trigonal Ga6P4AsSb (P3m1) by HISS -> theoretical minimum vertical band gap 0.613 eV, directional harmonic mean hole mass ⟨1/mh*⟩⁻¹ 0.225 mₑ
cubic Mg3ZnO4 (P-43m) by DD-r2SCANH -> theoretical minimum vertical band gap 5.958 eV
tetragonal Ag2LiAsSe4 (I-4) by GGA-PBEsol -> theoretical minimum vertical band gap 0.241 eV
rhombohedral Pb3CdS2Se2 (R3m), -1.5% uniaxial strain along [11-20] by HSE -> theoretical minimum vertical band gap 1.017 eV, E_strained − E_unstrained 0.988 meV atom⁻¹, σ (uniaxial, tension positive) -0.820 GPa
rhombohedral In5Ga2P5As2 (R3m) by GW (G₀W₀@PBE) -> theoretical minimum vertical band gap 0.850 eV
Cs2ScGaTe4 (C2) by DD-RSH-CAM -> theoretical minimum vertical band gap 3.412 eV
orthorhombic KAgCu2Br4 (I222) by evGW0@r2SCAN -> theoretical minimum vertical band gap 4.096 eV
monoclinic F (P2_1/c) by rVV10 -> theoretical minimum vertical band gap 2.559 eV
tetragonal ScCuSe2 (P-42_1m), on the lattice of ScCuS2 by RS-DDH -> theoretical minimum vertical band gap 1.394 eV
monoclinic Cs3KRb2Au3I3 (Cm) by HSE -> theoretical minimum vertical band gap 3.637 eV
tetragonal K2HgSiSe4 (I-42m), -2.4% uniaxial strain along [001] by LDA -> theoretical minimum vertical band gap 1.848 eV
cubic Ag3SO4F (P-43m) by HSE -> theoretical minimum vertical band gap 3.778 eV